Computed values

- reactant complex of the gas-phase reaction Al(CH3CH(CH3)O)(CH3)2 + Si(O)(OSiH3)3 → Al(CH3CH(CH3)O)(CH2)(CH3) + Si(OH)(OSiH3)3, doublet; second reactant: a molecular model of a non-bridging oxygen, which is an Si-O radical; surface modeled: silica: r²SCAN-D4//ωB97X-D3(BJ) (remark: not checked against measurements) enthalpy minus the summed enthalpies of the isolated reactants, all at 298 K -288.8 kJ/mol
- the first transition state in the aqueous cleavage of the Si-O bond of Si(CH3)2F-OSiH3 (a cluster model of a low-k organosilicate) by HF, 3 further explicit waters, etchant at 1 mol/L, associative path; at this point: Si-F forms and 2 H transfers: B3LYP-D4/C-PCM Si–O(leaving group) distance 1.704 Å, imaginary frequency magnitude 462 1/cm, forming Si–F bond distance 1.928 Å, bond angle between the attacking and departing groups 85 degrees
- metathesis reaction RhF6 + SiH2Cl2 → RhHF5 + SiHCl2F in the gas phase: PW6B95-D3(BJ)//ωB97X-D3(BJ) (remark: not checked against measurements; a species has a lower, rearranged form) heat of reaction ΔH at 298 K -203.0 kJ/mol
- (10-10) surface of fluorinated wurtzite-type ZnO, 11.9 F atoms/nm², reaction Zn* + F* + Hacac(g) → Zn(acac)* + HF(g) at a top Zn atom (originally bonded to 4 F and 1 O), surface unit cell of 1.34 nm²: RPBE//r²SCAN+rVV10 (remark: not checked against measurements; the surface is metastable, as it has a lower form) energy of reaction for ligand uptake 0.80 eV
- the gas-phase dissociative electron attachment e⁻ + SnCl3I → SnCl2I + Cl⁻: ωB97M-V//ωB97X-D3(BJ) (remark: not checked against measurements) 0 K thermochemical limit for the reaction -0.09 eV
- a free-standing (101) film of 8 cation layers cut from polar orthorhombic (Pca21) Hf0.5Zr0.5O2, polar axis c, Hf and Zr in alternate planes, at -1.5% biaxial strain, with 1 × (OH⁻ added on the positive face and H⁺ added on the negative face) per 36 Å² cell: HSE06 on r²SCAN+rVV10 geometries (remark: not checked against measurements; sensitive to the arrangement of H; the k-mesh can miss a band edge) ionisation energy of the positively polarised face 6.94 eV, ionisation energy at the polarisation's negative face 6.84 eV, P+ surface electron affinity 1.51 eV, P− surface electron affinity 1.41 eV, theoretical Eg (counting any surface states) 5.43 eV
- Ru substituting for Sc at the Σ5 (210)[001] symmetric tilt grain boundary in L12 Al3Sc, 0.89 solute atoms per nm²: GGA-PBEsol (remark: not checked against measurements) minimum E_seg with respect to an equivalent bulk Al3Sc site (negative if bound) -0.68 eV
- layered hexagonal (held flat) Al0.75Sc0.25N with La on 16.7% of the cation sites, clamped to the wurtzite phase's (0001) plane at -1% biaxial strain, one quasi-random Al28Sc12La8N48 cell: r²SCAN+rVV10 effective coordination number of N 3.0, mean N bond length 1.909 Å
- one Sb atom on suspended single-layer 1T-PtSe2 with a closest-spaced pair of V_Se, one per face, activated state for permeation through the membrane: r²SCAN+rVV10 normal distance to the central plane of the 2D layer 0.76 Å, net Bader charge of Sb 0.84 e, site-projected moment of Sb (Hirshfeld scheme) 0.00 μB, net magnetic moment (spin) 1 μB, shortest Sb–Pt interatomic distance 2.48 Å, shortest Sb–Se interatomic distance 2.63 Å
- surface decomposition of CH2CH* to CH2C* + H* on the Al termination of RuAl(100): rev-vdW-DF2 (remark: this method missed its lab check) intrinsic activation energy of the surface step, from the adsorbed reactant 0.97 eV
- gas-phase dissociative electron attachment e⁻ + PCl2(NHMe) → PCl2⁻ + NHMe: CCSD(T)//ωB97X-D3(BJ) (remark: not checked against measurements) 0 K thermochemical limit for the reaction 1.71 eV
- gas-phase dissociative electron attachment e⁻ + Rh(allyl)(CO)3 → Rh(allyl)(CO)2⁻ + CO: B2GP-PLYP-D3(BJ)//ωB97X-D3(BJ) (remark: not checked against measurements) 0 K thermochemical limit for the reaction 0.16 eV
- (001)-oriented o-Hf0.5Zr0.5O2 (Pca2_1) between two shorted LaNiO3(001) electrodes terminated by LaO planes, 8 cation planes thick, ordered alloy, cubic perovskite LaNiO3 strained to fit the film, abrupt single-domain model, polarization counted from cubic fluorite: PBEsol on r²SCAN+rVV10 geometries (remark: the same calculation in HSE06 missed its lab check; the electrode is strained by up to 6.2%; an electrode reconstructed) EC − EF at the interface that the polarisation points away from 2.68 eV, conduction-band offset from the electrode Fermi level (P toward the interface) 2.38 eV, depth of the valence-band maximum below the electrode Fermi level (P away from the interface) 1.32 eV, φBp at the interface where P points from the film into the electrode 1.62 eV
- dissociation of adsorbed WOI4 into WOI3* and I* on Si-terminated t-WSi2(112) (tetragonal): harmonic transition-state theory on RPBE//rev-vdW-DF2 (remark: the surface itself rearranges) log10 of the forward rate constant in s⁻¹ at 200 °C 10.7, log10 of the forward rate constant in s⁻¹ at 300 °C 11.0, log10 of the forward rate constant in s⁻¹ at 400 °C 11.2, log10 kb (s⁻¹ per site, unit coverages) at 300 °C 3.6, log10 of the reactive sticking coefficient at 300 °C 0.0
- WCl5 [C2/m, No. 12]: optB88-vdW//rev-vdW-DF2 (remark: not checked against measurements; open d shells are described poorly without a U) formation energy per atom -1.09 eV/atom [observed: formation enthalpy = -512.96 kJ/mol (298 K)]
- surface dissociation step O2(ad) → 2 O(ad) on ruthenium(0001) with a pre-existing oxygen coverage of 5.9 atoms per nm², 1.02 nm² surface supercell: harmonic transition-state theory on rev-vdW-DF2 (remark: this method missed its lab check on clean surfaces' barriers; any barrier to entering the layer is left out; no saddle, as the path falls straight to the products) common logarithm of the reaction probability per surface collision from the gas phase at 300 °C, layer blocking not included 0.0